DD-PBE0 on HSE06 geometries gives Ga(As) in gallium(III) arsenide (GaAs) (charge +1, spin 3/2, about Td symmetry, nucleus: As with 4 Ga at 2.44 to 2.47 Å, 4.03 Å from the atom with the most spin, mean of 12 alike) (remark: the ground state is unsure; the isotropic part lacks core polarization) an isotropic ⁷⁵As hyperfine coupling a of 8.55 MHz and an axial ⁷⁵As hyperfine coupling b (A∥ = a + 2b) of 6.72 MHz.